Calculated properties

Within r2SCAN, Ti2AuGa3 (space group Imm2) is found to have a 11 component of the elastic stiffness tensor in Voigt notation of 240 GPa, a 12 component of the elastic stiffness tensor in Voigt notation of 74.0 GPa, a 13 component of the elastic stiffness tensor in Voigt notation of 116 GPa, a 22 component of the elastic stiffness tensor in Voigt notation of 195 GPa, a 23 component of the elastic stiffness tensor in Voigt notation of 75.5 GPa and a 33 component of the elastic stiffness tensor in Voigt notation of 241 GPa.